cubic gallium(III) arsenide by PET-OMAD, harmonic, on a structure that the potential relaxed and DFT didn't -> zone-center transverse-optic mode frequency ωTO 255 1/cm; vs measured: zone-centre TO phonon 268.2 cm⁻¹ (zincblende, 298 K, semi-insulating, IR reflectance)